DFT results

| compound | space group | system | theory | remark | result |
|---|---|---|---|---|---|
| trigonal yttrium oxide fluoride | - | Ni_Y center | r2SCAN meta-GGA | - | minimum Ni–O interatomic distance in charge state -2 1.95 Å; Δr(Ni) from the lattice site, q = -2 1.11 Å; minimum Ni–O interatomic distance in charge state -3 1.87 Å; Δr(Ni) from the lattice site, q = -3 1.28 Å |
| low-density a-InGaZnO4 (ρ = 5.53 g/cm³) | - | Ga atom (with a share of the trapped electrons; neighbours O at 1.87, 1.87 and 2.04 Å; nearest metal Zn at 2.40 Å; 1.45 Å from the defect) at an O vacancy with one H 2.7 Å away (charge -1; as H on metal; the missing O was bonded to 1 Ga and 2 Zn; the metals nearest to the vacant site are Ga at 1.4 Å, Zn at 1.8 Å, Ga at 2.9 Å, Zn at 3.4 Å and Ga at 3.7 Å) | HSE06 ΔSCF on r²SCAN geometries | not checked against measurements; a learned potential made the glass; metals trap two of the electrons, and in HSE06 such forms are almost never as stable as charge +1; without the cell's charged background, about 0.2 eV higher per unit of positive charge | core-electron binding energy shift ΔCEBE of Ga 2p from the Ga mean in the defect-free film -0.86 eV |
| h-boron nitride | P6_3/mmc | B_N–O_N complex, at the measured lattice, charge +1 | r2SCAN meta-GGA | such values missed their lab check, which had only other elements | B 1s binding energy shift relative to defect-free bulk in the initial-state approximation (single atom 0.8 Å from the defect centre) 1.08 eV; B 1s binding energy shift relative to defect-free bulk in the initial-state approximation (single atom 1.3 Å from the defect centre) -2.04 eV; B 1s binding energy shift relative to defect-free bulk in the initial-state approximation (single atom 1.9 Å from the defect centre) 2.59 eV; B 1s binding energy shift relative to defect-free bulk in the initial-state approximation (single atom 2.1 Å from the defect centre) -0.44 eV; B 1s binding energy shift relative to defect-free bulk in the initial-state approximation (single atom 2.7 Å from the defect centre) 2.25 eV; B 1s binding energy shift relative to defect-free bulk in the initial-state approximation (single atom 2.8 Å from the defect centre) -0.65 eV |
| amorphous In-Ga-Zn oxide (In:Ga:Zn = 3:2:1) | - | O atom (bonded to 1 In, 1 Ga and 1 Zn; 2.78 Å from the defect) at an O vacancy holding one H (charge +1; as H on metal; the missing O was bonded to 1 In, 2 Ga and 1 Zn; nearest metals Ga at 1.8 Å, In at 2.0 Å, Ga at 2.6 Å, Zn at 3.1 Å and Ga at 3.2 Å) | HSE06 on r²SCAN geometries | such values missed their lab check; a learned potential made the glass | nuclear quadrupole coupling constant C_Q of ¹⁷O 6.03 MHz |